Q: What does HSE06 ΔSCF give for a Si atom (bonded to 4 N at 1.66 to 1.76 Å; 3.4 Å from the defect's centre; 3.3 Å into the amorphous Si3N4 from the interface at the N face (000-1) of Al0.25Ga0.75N) at an N vacancy (charge -1; 4.0 Å into the amorphous Si3N4 from the interface at the N face (000-1) of Al0.25Ga0.75N) in a stack of Al₀.₂₅Ga₀.₇₅N capped with Si₃N₄ on its polar surfaces (remark: atoms' shifts narrowly missed their lab check; one small model of the interface; a bond of the stack has broken; the frozen core made Si's shifts 12% too large in test molecules)?
A: The Si 2p chemical shift from the average binding energy in the bulk-like region of the amorphous Si₃N₄ in the absence of the defect is -0.97 eV.

Q: What does r2SCAN+rVV10 on r2SCAN geometries give for one impact of a neutral 50 eV Ar atom on fluorinated monoclinic HfO₂(-111) surface with 18.3 F atoms per nm² (incident at 75° from the normal, on a line that passes 0.66 Å from F 1.8 Å above the top and 1.29 Å from F 1.0 Å above the top, slab at 0 K) (remark: not checked against measurements; one trajectory, not a mean)?
A: The E(relaxed slab) + E(departed species at rest) − E(initial slab) − E(free projectile) is 1.43 eV.

Q: What does HSE06 on r2SCAN+rVV10 geometries give for tetragonal (P42/nmc) ZrO2 with In on 6.25% of the cation sites and compensating vacancies on 1.56% of the O sites (clamped to the polar phase's (111) plane at 0% biaxial strain, in its own lowest orientation, one quasi-random Zr30In2O63 cell) (remark: not checked against measurements)?
A: The energy of the highest filled state with respect to the polar Pca2_1 film's, with the anions as the alignment reference is -0.13 eV and the conduction band minimum relative to that of the polar Pca21 film (aligned at the anions) is 0.15 eV.

Task: estimate the harmonic transition-state theory on RPBE//rev-vdW-DF2 result for the reaction Al(CH3)ClF* → Al(CH3)Cl* + F* on Al/Ru-terminated RuAl(110) (remark: no saddle was found on the path).
Answer: lg(k_fwd/s⁻¹) at 200 °C 7.5, lg(k_fwd/s⁻¹) at 300 °C 8.7, lg(k_fwd/s⁻¹) at 400 °C 9.5 and log10 of the reactive sticking probability at 300 °C -0.7

Task: estimate the LDA on PBEsol geometries result for randomly placed Pt atoms on Cu sites in Cu (Fm-3m) (2.9 per 100 lattice sites).
Answer: density of states at the Fermi level 0.30 states/(eV atom)

Task: estimate the r2SCAN+rVV10 on rev-vdW-DF2 geometries result for an ordered monolayer of the carboxylic acid C7H6O2 (R-COOH → RCOO* + ½ H2, R = phenyl) on clean Ti(0001) single-crystal surface (molecules packed at 4.49 per nm², 2 to a cell) (remark: not checked against measurements; r2SCAN+rVV10's magnetism here may be an artefact).
Answer: substrate work function before coating 4.63 eV

Q: What does optB88-vdW on rev-vdW-DF2 geometries give for an ordered monolayer of the carboxylic acid C11H5F17O2 (R-COOH → RCOO* + H*, R = 1H,1H,2H,2H-perfluorodecyl, H* on a surface anion) on bare wurtzite ZnO(10-10) (2.39 molecules per nm², 2 per cell) (remark: this kind of calculation missed its lab check; such changes were mostly too negative)?
A: The work function shift ΔΦ on coating (vacuum-level step, excluding band bending) is 0.11 eV.

Task: estimate the r2SCAN-D4/SMD//B3LYP-D4 result for F⁻-induced Ge–O bond scission in the SiGe model cluster GeH₂(SiH₃)-OH in water (3 extra explicit H2O, [etchant] = 1 M, associative pathway) (remark: this method missed its lab check).
Answer: Gibbs energy change ΔG for forming the prereaction complex from the separated reactants at 25 °C 19.3 kJ mol⁻¹, G(adduct intermediate) − G(separated reactants) at 25 °C 40.2 kJ mol⁻¹ and ΔG of the product complex vs. separated reactants (25 °C) 75.4 kJ mol⁻¹